Computed values

## CH3N(CH)CH* → CH3NCH* + CH* on Al/Rh-terminated RhAl(110)
harmonic transition-state theory on r2SCAN+rVV10//rev-vdW-DF2 results
remark: the same calculation in rev-vdW-DF2 missed its lab check on barriers
log10 of the forward rate constant in s⁻¹ at 200 °C: 3.8
log10 of the forward rate constant in s⁻¹ at 300 °C: 5.6
log10 of the forward rate constant in s⁻¹ at 400 °C: 6.8
base-10 logarithm of the per-site reverse rate constant in s⁻¹ at 300 °C and unit coverages: 1.7

## amorphous InGaZnO4 (cooled at 270 K/ps), O atom (neighbours Ga at 1.93 Å (which has 5 O), Zn at 2.04 Å (4 O), In at 2.19 Å (6 O), In at 2.22 Å (6 O)), defect-free, quenched sample 4, 1 eV broadening, energy scale calibrated to ZnO's measured peak
LAK with a full core hole on r2SCAN geometries results
remark: such values missed their lab check; a learned potential made the glass
E_onset (O K-edge, σ = 0.25 Mb): 532.19 eV
E_centroid (O K-edge XAS, 528–548 eV): 538.39 eV
position of the 1st of 2 absorption peaks at the O K edge: 533.9 eV
hν at the 2nd of 2 O K-edge absorption maxima: 539.4 eV

## Al on Zn's site with added H near the interface of amorphous Al2O3 on amorphous InGaZn4O7, 6.7 Å into the amorphous InGaZn4O7 from interface 1
HISS results
remark: one site in one model; not checked against measurements
reaction energy for defect passivation using H2 molecules as source or sink of atoms, Fermi level at the middle of the amorphous InGaZn4O7 band gap (exothermic negative): -1.66 eV

## a free-standing (-111) film of 6 cation layers cut from monoclinic (P21/c) Hf0.5Zr0.5O2, Hf and Zr in alternate planes, bare, doped with 2 La for Hf and 1 O vacancy per 44 Å² cell, dopants in the second cation layer
r2SCAN+rVV10 results
remark: not checked against measurements; includes a move of the O vacancy to the surface
effective coordination number averaged over La sites: 7.15
average La bond length: 2.403 angstrom
mean net atomic charge of La from Bader analysis: 2.13 e
d_min(La–La): 3.63 angstrom
minimum distance between La and the oxygen vacancy: 4.65 angstrom
mean per-bond change in bond vector at large distances from the dopants: 0.04 angstrom